Simulation summary

At the HSE06 with spin-orbit coupling level, Ga2 Sn1 Te1 [I$\bar{4}$2d] shows a computed E$_{gap}$ of 0.40 eV.

At the hybrid DFT (HSE06) level, Al1 H6 Li3 [R$\bar{3}$] shows a computed E$_{gap}$ of 4.67 eV.

According to r2SCANh, SrW2O6 [Pnma] has a formation energy from the elements of -2.52 eV per atom.

At the DFT (r2SCAN) level, Li1 Mn1 Ni1 O4 [Imma] shows an incompressibility of 144 GPa.

At the r2SCAN+U level, the Ge1 Ni1 O6 Te1(110) surface [P4$_{2}$nm] shows an ionization potential of 7.24 eV.

At the hybrid DFT (HSE06) level, spinel LiCrGeO$_{4}$ [Imma] (temperature: 300) (remark: without scattering by spins) shows a lattice thermal conductivity (LTC) along the highest-LTC direction, HSE06-BTE, 300 K of 29.54 W/(m·K), a HSE06-BTE average κ$_{lat}$ at 300 K with no isotope scattering of 27.69 W/(m·K), an aa component of the lattice thermal conductivity tensor at 300 K (phonon Boltzmann equation, DFT-HSE06) of 29.54 W/(m·K), a lattice contribution to the thermal conductivity along b at 300 K (Boltzmann transport, HSE06 hybrid functional) of 23.74 W/(m·K) and a phonon thermal conductivity along c at 300 K from Boltzmann transport calculations with the HSE06 hybrid functional of 27.56 W/(m·K).

According to Meep, on r2SCAN, P4 S1 Sc5 [I4/m] has a wire-grid PER at 365 nm of 26.0 dB and a wire-grid polarizer transmittance at 365 nm of 66 %.

At the Boltzmann equation in r2SCAN level, F6 Fe1 Li3 [R$\bar{3}$] shows a r2SCAN average phonon linewidth-to-frequency ratio at 300 K of 27.4 %.

According to hybrid DFT (HSE06), Ba2 Si1 Te4 [P2$_{1}$/m] has a total magnetic moment per atom of 0.00 μ_B/atom.

According to DFT (r2SCAN), the As3 Ge3 Ti10(11$\bar{2}$2) surface [P$\bar{6}$2m] has a surface energy σ of 1.73 J m⁻².

At the DFT (r2SCAN) level, ZrSnO4 [P2/c] (temperature: 300) shows a maximum directional lattice thermal conductivity at 300 K from the Boltzmann transport equation with r2SCAN of 13.69 W/(m·K), a direction-averaged phonon thermal conductivity of the isotopically pure crystal at 300 K from the Boltzmann transport equation with r2SCAN of 12.42 W/(m·K), a τ$_{4ph}$⁻¹/τ$_{tot}$⁻¹ for heat-carrying modes (r2SCAN-BTE, T = 300 K) of 2.7 %, a mean free path above which phonons carry half of the heat at 300 K (Boltzmann transport, r²SCAN) of 45.7 nm, a r2SCAN-BTE κ$_{l}$ ∥ a at 300 K of 13.53 W/(m·K) and a κ$_{lat}$,b (300 K, BTE, r2SCAN) of 10.00 W/(m·K).

According to r2SCAN+rVV10, Pd3 Sn1 Sr3 [Cmcm] has a total magnetic moment per atom of 0.00 μ_B/atom.

At the Boltzmann equation in r2SCAN+rVV10 level, GdSbTe3 [R3m] shows a coherence fraction κ$_{C}$/(κ$_{P}$ + κ$_{C}$) at 300 K from r2SCAN BTE calculations of 3.10 % and a mean relative spectral width of the phonon modes at 300 K from Boltzmann transport theory at the r²SCAN level of 1.63 %.

According to strained cells' levels (r2SCAN, without spin-orbit coupling), As4 Ge1 Mg2 Sn1 [I$\bar{4}$] has an electron deformation potential of 5.0 eV.

At the Boltzmann equation in r2SCAN+U, with W's mass set to 52 level, inverse trirutile Cr2WO6 [P42/mnm] (temperature: 300, grain: 50, mass of: W, mass: 52.0) shows a mean phonon Γ/ω at 300 K (r2SCAN+U BTE, atomic mass of one species altered) of 0.86 %, a relative coherence contribution to the lattice thermal conductivity at 300 K (BTE, r2SCAN+U, mass of one element modified) of 1.38 %, a proportion of heat-carrying phonon scattering caused by 4-phonon interactions at 300 K (Peierls-Boltzmann equation, r2SCAN with a Hubbard U correction, one element assigned a different mass) of 2.6 % and a Λ$_{50}$ at 300 K (phonon BTE, r2SCAN+U, mass of one element changed) of 82.4 nm.

At the hybrid DFT (HSE06) level, ordered Mg$_{0.75}$Hg$_{0.25}$Te [P$\bar{4}$3m] shows a volume per atom of 34.1 Å³/atom.